DFT results

* rock-salt-structured MgO with 4 Y-for-Mg substitutions and 2 Mg vacancies among 16 formula units, stress-free C2 cell, most stable ordering found, pseudocubic frame with a ≤ b ≤ c: PBEsol (remark: not checked against measurements; includes local shifts around the defects) average Mg polar off-centering along a 0.000 angstrom, average polar displacement of Mg along b 0.005 angstrom, average polar shift of Mg in the c direction 0.005 angstrom, ionic polarization P_ion (nominal charges) 0.4 μC/cm²